Calculated properties

Task: estimate the LAK on r2SCAN geometries result for an In atom (bonded to 5 O; 2.60 Å from the defect) at interstitial H (charge -1; as a hydroxyl; nearest metals Zn at 2.5 Å, Zn at 2.6 Å, In at 2.6 Å, In at 2.6 Å and In at 2.8 Å) in amorphous ternary oxide containing indium and zinc in a mole ratio of 2 to 1 (remark: such values missed their lab check, which had only other elements; a learned potential made the glass; it may ionize in a larger cell; metals trap two of the electrons, and in HSE06 such forms are almost never as stable as charge +1; includes a lasting rearrangement of the glass).
Answer: C_Q(¹¹⁵In) 111 MHz

Q: What does r2SCAN give for a Ga atom (bonded to 4 O; 3.68 Å from the defect) at interstitial H (charge -1; as H on metal; nearest metals Zn at 1.6 Å, Zn at 1.8 Å, Zn at 3.3 Å, Ga at 3.4 Å and Ga at 3.7 Å) in InGaZnO4 in a low-density amorphous state at 5.24 g/cm³ (remark: such values missed their lab check; a learned potential made the glass; usually not the lowest form at this charge)?
A: The ⁷¹Ga NMR quadrupolar coupling parameter C_Q is -10.3 MHz and the quadrupole asymmetry parameter η is 0.66.

Q: What does rev-vdW-DF2//r2SCAN+rVV10 give for the etch step *OH + *OH → *O + H2O(g) (H2O forming from OH and a neighbouring OH; once the site has reacted with 2 HBr) on bare rutile TiO2(110) (1.15 nm² cell) (remark: not checked against measurements; a better way to the gas may need less; sensitive to the slab's thickness)?
A: The ΔE_des of the gaseous product is 1.49 eV.

Q: What does r2SCAN+rVV10 give for the reaction MoCl5 → MoCl4* + Cl* at a full inhibitor layer of methanethiol (bound by MeSH → CH3S* + ½ H2; 8.1 per nm²), less one molecule per cell, on clean (110) surface of tungsten (in-plane cell area 1.48 nm²) (remark: the reference layer relaxed to a lower form)?
A: The TS bond length of the reacting Mo–Cl pair is 2.80 Å and the TS bond length of the reacting Cl–W pair is 3.01 Å.

Task: estimate the transition-state theory on r2SCAN+rVV10 result for the etch step (*O)3SiF + CHF3(g) → (*O)2SiF2 + *OCHF2 (CHF3 breaking the Si-O back bond) on amorphous SiO2 surface with a coverage of 4.1 OH/nm² (Si center, neighbors before reaction F (1.58 Å), O (1.60 Å), O (1.61 Å) and O (1.63 Å), scission of the 1.63 Å bond, 1.45 nm² cell) (remark: this method missed its lab check on barriers; one patch of a glass that a learned potential made; one site of one small amorphous model; the reference surface relaxed to a lower form; the saddle may be that of another motion; the surface is metastable, as it has a lower form).
Answer: log base 10 of the number of barrier crossings per second per open site from the gas at 25 °C and 1 Torr -31.5, log base 10 of the number of barrier crossings per second per open site from the gas at 250 °C and 1 Torr -17.3, log base 10 of the number of barrier crossings per second per open site from the gas at 600 °C and 1 Torr -9.6, log10 of the elementary-step rate constant in s⁻¹ from the adsorbed state at T = 25 °C -26.8, log10 of the elementary-step rate constant in s⁻¹ from the adsorbed state at T = 250 °C -10.2 and log10 of the elementary-step rate constant in s⁻¹ from the adsorbed state at T = 600 °C -1.3

Q: What does ωB97M-V//ωB97X-D3(BJ) give for the gas-phase dissociative electron attachment e⁻ + CF2=CFCH=CH2 → CH2CHCFCF⁻ + F (parent molecule: 1,1,2-trifluoro-1,3-butadiene) (remark: not checked against measurements)?
A: The thermochemical threshold at 0 K is 3.17 eV.

Q: What does HSE06 give for N_O in monoclinic Ga2O3 (charge 0, spin 1/2, on the O site with 3 Ga at a mean 1.87 Å, about Cs symmetry, nucleus: Ga with 6 O at 1.94 to 2.09 Å, 3.47 Å from the atom with the most spin) (remark: the isotropic part lacks core polarization)?
A: The isotropic hyperfine parameter a(⁶⁹Ga) is -4.82 MHz and the axial hyperfine coupling constant b of ⁶⁹Ga (with A∥ = a + 2b) is 0.37 MHz.

Task: estimate the ωB97M(2)//PBE0-D3(BJ) result for the gas-phase reaction B(tBu)3 → B(tBu)2 + tBu (remark: not checked against measurements).
Answer: bond-breaking enthalpy at 298 K 318.8 kJ/mol